With r²SCAN+rVV10, we obtain for C34H28CaN2O8P2 in C2 an average Bader volume per Ca atom of 11.9 Å3, an average Bader volume per C atom of 11.1 Å3, an average Bader volume per P atom of 2.9 Å3, an average Bader volume per O atom of 16.4 Å3, an average Bader volume per N atom of 15.0 Å3 and an average Bader volume per H atom of 6.9 Å3.